First-principles data

formula & space group & case & theory & result & measured \\
\hline
CdSiSe$_{2}$S & C222$_{1}$ & - & Pollmann-Büttner model on r²SCAN, with the ions' screening & phonon-screened direct-exciton binding energy E$_{b}$ 0.0489 eV; phonon-screened direct exciton radius 18.0 angstrom & - \\
La$_{2}$O$_{2}$(C$_{4}$O$_{4}$) & C2/m & - & HSE06, on the structure from r²SCAN & electronic contribution to the relative permittivity at the HSE06 level 3.57 & - \\
CsHfF5 & P4/mmm & - & r²SCAN & electronic part of the relative permittivity (ε$_{el}$) 2.00; frequency of the lowest Γ-point optical mode 18 1/cm; top of the phonon spectrum at Γ with the LO–TO correction applied 604 1/cm & - \\
YCu4Zn & P-6m2 & - & GGA-PBE & smallest principal value of the plasma frequency tensor 5.11 eV; ħω_p (largest principal component) 6.86 eV; root mean square Fermi velocity 5.77 10⁵ m/s; resistivity scaling figure of merit ρ$_{0}$ × λ 9.3 10⁻¹⁶ Ω m²; resistivity–mean free path product along the most favorable axis 6.9 10⁻¹⁶ Ω m²; ρλ along the worst axis 11.2 10⁻¹⁶ Ω m² & - \\
Cs$_{3}$Be$_{2}$I$_{7}$ & P6$_{3}$ & - & r²SCAN+rVV10 & formation energy from the elements -1.2 eV per atom & - \\
ThTiBr$_{4}$Cl$_{4}$ & I$\bar{4}$ & - & r²SCAN+rVV10 & ρ$_{calc}$ 3.96 g/cm³; energy relative to competing phases 156 meV per atom & - \\
MgScAlO$_{4}$ & P2$_{1}$/m & - & r²SCAN & formation energy from the elements -3.4 eV per atom & - \\
Si$_{3}$O$_{4}$NCl & Cm & - & r²SCAN & G 54 GPa; modulus of elasticity in tension 138 GPa & - \\
LuCuBC & P4/nmm & - & a learned potential, Reuss's bound at 300 K, on a structure that the potential relaxed and DFT didn't & Reuss-averaged bulk modulus B$_{R}$ at 300 K (ML potential) 143.7 GPa & - \\
monoclinic zinc tungsten oxide & - & - & r²SCAN, of the electrons alone & birefringence Δn 0.156; optical index n 2.223 & refractive index 2.19 (single crystal, at 633 nm) \\
KAcS$_{2}$ & P6$_{3}$/mmc & - & r²SCAN+rVV10 & V/N 31 A^3/atom & - \\
LiZr$_{5}$Sb$_{3}$ & P6$_{3}$/mcm & - & r²SCAN & V/N 21 A^3/atom & - \\
Sn$_{9}$P$_{8}$S(110) slab & I4/mmm & alternative termination & GGA-PBEsol & WF 4.3 eV & - \\
La$_{2}$Yb$_{2}$Sb$_{3}$ & I2$_{1}$3 & - & GGA-PBEsol & full-QHA α$_{V}$/3 at 300 K (PBEsol) 14.9 10⁻⁶/K; fraction of the positive thermal expansion canceled by negative-Grüneisen modes at 300 K (PBEsol) 0.0 % & - \\
Eu$_{2}$SnF$_{6}$ & P$\bar{3}$m1 & U: 5, valence: 2 & r²SCAN+U, with Eu²⁺ and U = 5 eV & electronic band gap from Hubbard-corrected r2SCAN with 4f states included 1.43 eV & - \\
K4PdH4Te & P4/mmm & - & r²SCAN with spin-orbit coupling & r2SCAN+SOC band gap 1.81 eV & - \\
NaI2O4F3 & C2/m & - & HSE06, of the electrons alone, at long wavelengths & optical index n 1.629; birefringence Δn 0.215 & - \\
Li$_{2}$CrI$_{6}$ & C2/m & - & r²SCAN+rVV10 & formation energy from the elements -0.8 eV per atom & - \\
YHTe & P$\bar{6}$m2 & temperature: 300, bands: hse06, carriers: holes, doping: 19 & perturbation theory (r²SCAN) & electronic contribution to the dielectric constant as entered in AMSET 9.5 & - \\
ZrIn & P4/mmm & - & GGA-PBEsol & phonon-limited electrical resistivity at 300 K in the lowest-resistivity direction 12.87 μΩ·cm; resistivity anisotropy ρ$_{max}$/ρ$_{min}$ 2.52; phonon contribution to the electrical resistivity at 77 K (Ziman formula) 2.79 μΩ·cm; phonon-limited temperature coefficient of resistivity α (300 K) 0.35 % per K; electron mean free time in the Drude model at 300 K 12.1 fs; Drude plasma frequency ω$_{p}$ from PBEsol 5.02 eV & - \\
LiSrN & P6$_{3}$/mmc & - & r²SCAN+rVV10 & V/N 14 A^3/atom & - \\
TlZnMoO$_{4}$(OH) & P3$_{1}$ & - & r²SCAN+rVV10 & calculated energy band gap 3.4 eV & - \\
K$_{2}$Nb$_{2}$WO$_{9}$ & P3m1 & - & r²SCAN & V/N 13 A^3/atom & - \\
LiPt$_{3}$Sn$_{2}$ & R$\bar{3}$m & - & r²SCAN & ħω_p (r²SCAN) 5.67 eV; r2SCAN resistivity of a square wire of width 8 nm at 300 K 23.4 μΩ·cm; phonon-limited resistivity at 77 K from the Ziman formula (r2SCAN) 2.56 μΩ·cm; r2SCAN relative temperature coefficient of the electron-phonon resistivity, d(ln ρ)/dT, at 300 K 0.35 % per K; r2SCAN Drude scattering time τ at 300 K 12.2 fs; resistivity anisotropy ρ$_{max}$/ρ$_{min}$ 2.06 & - \\